Simulation summary

At the HSE06 (relaxed in HSE06) level, an O vacancy filled by one H in amorphous In-Sn-Zn oxide, In:Sn:Zn atomic ratio 3:1:2 (11 sampled sites that can trap electrons, Fermi level at the conduction band minimum) (remark: a learned potential made the glass; not checked against measurements) shows a share of sites whose stable charge is +1 of 100 %.

According to r2SCAN, an H-occupied O vacancy in amorphous Sn-Zn oxide with Sn:Zn = 1:2 (12 sampled sites that can trap electrons, Fermi level at the conduction band minimum) (remark: a learned potential made the glass; not checked against measurements) has a share of sites whose stable charge is +1 of 100 %.

According to DD-PBE0, an H-occupied O vacancy in amorphous In-Si oxide with In:Si = 14:1 (9 sampled sites that can trap electrons, Fermi level at the conduction band minimum) (remark: a learned potential made the glass; not checked against measurements) has a share of sites whose stable charge is +1 of 100 %.

According to HISS, H interstitial in amorphous In-Sn-O (In:Sn = 9:1) (18 sampled sites that can trap electrons, Fermi level at the conduction band minimum) (remark: a learned potential made the glass; not checked against measurements) has a share of sites whose stable charge is +1 of 100 %.

According to DD-PBE0, an H-occupied O vacancy in amorphous In-Nb oxide with In:Nb = 5:1 (6 sampled sites that can trap electrons, Fermi level at the conduction band minimum) (remark: a learned potential made the glass; not checked against measurements; single trapped electrons weren't searched, and may be lower in hybrids) has a share of sites whose stable charge is +1 of 100 %.